Computed values

low-density a-InGaZnO4 (ρ = 5.24 g/cm³), O atom (neighbours Ga at 1.91 Å (which has 4 O), Zn at 2.04 Å (4 O), In at 2.19 Å (6 O), In at 2.34 Å (4 O); 2.81 Å from the defect) at an O vacancy (charge +1; the missing O was bonded to 1 In, 1 Ga and 2 Zn; nearest metals In at 1.9 Å, Zn at 2.3 Å, Zn at 2.4 Å, Ga at 2.7 Å and Zn at 3.6 Å)
functional: LAK on r2SCAN geometries
remark: not checked against measurements; a learned potential made the glass; this form is never the stable one in HSE06
isotropic hyperfine interaction constant of the ¹⁷O nucleus: -102 MHz
smallest-magnitude principal component of the oxygen-17 hyperfine interaction: -94.0 MHz
¹⁷O hyperfine tensor eigenvalue of second-largest magnitude: -94.0 MHz
largest-magnitude ¹⁷O A-tensor principal component: -119 MHz

CO adsorbed on O-precovered Ru(0001) with 9.8 O atoms per nm², periodic surface cell of 1.02 square nanometres
functional: rev-vdW-DF2
nearest surface Ru distance from adsorbate C: 1.92 Å
d(C–O) in the adsorbate: 1.15 Å

α-cristobalite SiO2(101) slab terminated by 2.4 Me3SiO and 2.4 OH groups per nm² of surface, surface O atom (bonded to H and Si, and to Hf of the adsorbate; 3.3 Å below the adsorbate-free surface's top heavy atom) beside intact adsorbed HfBr4, surface concentration Γ = 0.61 nm⁻²
functional: r2SCAN ΔSCF on r2SCAN+rVV10 geometries
remark: its lab check passed, but had no case like this; one of several forms of this termination
O 1s binding energy (referenced to the vacuum level of the adsorbate-free surface, calibrated to one measured line): 538.81 eV
XPS chemical shift of O 1s from the substrate component: 1.54 eV
O 1s CLS in the initial-state approximation, relative to the substrate peak: 1.73 eV
ΔBE_final(O 1s) vs. substrate peak: -0.19 eV

SiMe3(NHSiMe3) adsorbed on bare θ-TaN(0001), ending in Ta, coverage 1.12 per nm², intact
functional: rev-vdW-DF2
remark: the surface is metastable, as it has a lower form; at best metastable, as a reacted form is lower in r2SCAN+rVV10
minimum N-Ta distance between adsorbate N and surface Ta: 2.55 Å

a free-standing (001) film of 6 cation layers cut from polar orthorhombic (Pca21) HfO2, polar axis c, with 4 H2O taken up on each face per 26 Å² cell, faces named by its polarization as cut
functional: r2SCAN on r2SCAN+rVV10 geometries
remark: not checked against measurements; the film left that phase as it relaxed, and what it became depends on the search
slab energy in excess of the bulk crystal and free H2O at 0 K, divided by the total area of both surfaces: -0.989 J m⁻²
formation energy relative to monoclinic P21/c bulk and gas-phase H2O at 0 K: -208.0 meV per cation

monoclinic (P21/c) ZrO2 with La on 12.5% and Ge on 6.25% of cation sites and compensating vacancies on 3.12% of O sites, fully relaxed Zr26La4Ge2O62 supercell, one special quasi-random structure
functional: PBEsol
remark: not checked against measurements; the polar phase is strongly distorted; a more distorted form of the stress-free polar phase is lower
relative energy with respect to the ferroelectric Pca2_1 phase: -9.5 meV per formula unit

adsorbed CH4 on clean InP(110), molecularly adsorbed at 0.68 per nm²
functional: r2SCAN+rVV10
closest nonbonded contact between adsorbate C and surface In: 3.10 Å
largest-magnitude change in C-H bond length on adsorption (signed): 0.004 Å

HfBr4 on p(2×1)-O/Mo(110), 0.5 ML O in threefold hollows, molecularly adsorbed at 0.89 per nm²
functional: r2SCAN+rVV10
remark: partly dissociated, with a bond stretched by over 18%
net Bader charge of the adsorbate: 0.12 e
change in work function on adsorption (ΔΦ): 0.09 eV